DFT results

a-Nb0.6Si0.4O2.3/4H-SiC / dielectric-dependent PBE0 (remark: a learned potential made the glass) / theoretical insulator gap 6.14 eV
Pt/CdZnTe2(110) metal-semiconductor junction / r²SCAN with HSE06 band edges (remark: this method failed a lab check: a barrier's change between two contacts on one III–V crystal; this method failed a lab check: a barrier's change between two nitrides or other such compounds on Si or Ge) / electron barrier 0.681 eV / hole barrier 0.795 eV
tetragonal InPS4(100) with a bcc Ta(110) overlayer / r²SCAN+rVV10 with HSE06 band edges (remark: this method failed a lab check: a barrier's change between two metals on one substrate) / electron barrier 1.55 eV / hole barrier 1.92 eV
film of cubic Lu2O3(100) on tetragonal Sr4P2O(001) / r²SCAN+rVV10 with HSE06 band edges / valence offset (film less substrate) -3.67 eV / conduction offset (film less substrate) 0.138 eV